Calculated properties

r2SCAN+rVV10 predicts that NbSeOF7 (110) (Pnma) has a specific surface energy of 0.2 J/m^2. r2SCAN gives Ti5N2 (100) (C2/c) a specific surface energy of 2.4 J/m^2. r2SCAN+rVV10 predicts that Bi4As3Te (001) (Pm) has a specific surface energy of 0.3 J/m^2. r2SCAN predicts that Ir3Sn7 (110) (Im-3m) has a specific surface energy of 0.8 J/m^2. r2SCAN gives the (112) surface of TiRhGe (Pnma) a specific surface energy of 1.8 J/m^2. r2SCAN+rVV10 gives Ga5SnSb3Te (232) (P1) a specific surface energy of 0.7 J/m^2. r2SCAN predicts that the (210) surface of antiperovskite MgCo3C (Pm-3m) has a specific surface energy of 2.3 J/m^2. r2SCAN gives NaHf2N3 (001) (Cmcm) a specific surface energy of 1.0 J/m^2. r2SCAN predicts that Hf4TaOs5 (105) (P4/mmm) has a specific surface energy of 2.6 J/m^2. r2SCAN predicts that the (01-15) surface of Sc3MgAg4 (R-3m) has a specific surface energy of 1.3 J/m^2. r2SCAN+rVV10 gives BaLa2O4 (101) (Pnma) a specific surface energy of 1.1 J/m^2. r2SCAN+rVV10 gives LiNdBi (010) (Pnma) a specific surface energy of 0.9 J/m^2.